First-principles data

We ran LDA on r²SCAN+rVV10 geometries on a free-standing (112)-oriented anatase TiO2 film (I41/amd, 6 cation layers thick) (29 Å² surface cell, 1 HF added to each of the top and bottom faces) (remark: not checked against measurements; these methods wrongly put other TiO2 phases below rutile) and found that its E_rel (refs. bulk P42/mnm rutile and free HF, 0 K) is -9.9 meV per cation and its E_rel of the parent bulk (ref. bulk rutile, P42/mnm) is -35.8 meV per cation.